| Formula | Space group | Case | Theory | Remark | Activation energy of diffusion at a fixed vacancy concentration [eV] |
|---|---|---|---|---|---|
| Ni2Al3 | P-3m1 | vacancy-assisted Bi migration, starting from Bi_Ni + V_Ni, lowest-energy pair with Bi moved to the Al site | r2SCAN | this method missed its lab check; an upper bound | 1.21 |